Calculated properties

ceria (CeO2) (space group Fm-3m), Ni on Ce's site by DD-RSH-CAM (remark: this charge state isn't settled) -> distance from the Ni atom to its nearest neighbour, O (charge 0) 2.03 Å, displacement of the Ni atom from the lattice site (charge 0) 0.66 Å, distance from the Ni atom to its nearest neighbour, O (charge -2) 2.00 Å, displacement of the Ni atom from the lattice site (charge -2) 0.80 Å
rhombohedral YOF (space group R-3m, no. 166), Ni_{Y} defect by HSE06 -> distance from the Ni atom to its nearest neighbour, O (charge +3) 1.84 Å, displacement of the Ni atom from the lattice site (charge +3) 0.71 Å, distance from the Ni atom to its nearest neighbour, O (charge +2) 2.00 Å, displacement of the Ni atom from the lattice site (charge +2) 0.61 Å, distance from the Ni atom to its nearest neighbour, O (charge 0) 1.87 Å, displacement of the Ni atom from the lattice site (charge 0) 0.58 Å